Computed values

| formula | case | experiment | theory | remark | low-frequency dielectric constant |
|---|---|---|---|---|---|
| cubic perovskite BaO3Zr | +1.6% equibiaxial strain in (110) | unstrained BaO3Zr (perovskite, Pm-3m): static permittivity 43 (298 K) | GGA-PBE | doubtful | 103.4 |